[DFT-HSE06] In on W's site in free-standing monolayer 2H-WSe2 (remark: a lower bound, as the guest's own compounds aren't counted; not checked against measurements): formation energy when neutral (W-rich, with In from solid In) = 4.28 eV, formation energy when neutral (Se-rich, with In from solid In) = 2.34 eV